We ran HISS on ordered LaRuSi0.25Ge0.75 [I4mm, No. 107] and found that its mean density of states in a window of roughly ±0.4 eV centred on E_F is 0.557 states/eV per atom and its mixing energy relative to LaRuGe and LaRuSi in the P4/nmm structure is 0.008 meV/atom.
We ran DFT (LDA) on Nb2PtS4Se2 [P3m1] and found that its formation energy per atom is -0.84 eV atom⁻¹.
We ran hybrid DFT (HSE06) on NaRbSe [P4/nmm, No. 129] and found that its computed bandgap energy is 2.92 eV.
When BiLaLi2Se4 [P2/m, No. 10] is calculated with DFT (PBEsol), the average electronic part of the relative permittivity is 9.404 and the polarization-averaged long-wavelength refractive index is 3.067.
We ran DFT (r2SCAN) on Ti2LaKO6 [P4/mmm, No. 123] and found that its average volume per atom is 12.0 Å³ per atom.
When CuAl2SbSe2 [I-4m2] (on the lattice of CuAl2AsSe2) is calculated with hybrid DFT (HSE06), the computed direct band gap is 1.296 eV.
We ran hybrid DFT (HSE06) on Mo5Nb2Ta [I4/mmm, No. 139] (-1.5% biaxial strain in the (001) plane, other dimensions held) and found that its computed bandgap energy is 0.00 eV.
We ran PET-OMAD-S (machine-learned potential) on SrMgCd2Zn2 [P-3m1] and found that its average volume per atom is 22.6 Å³ per atom.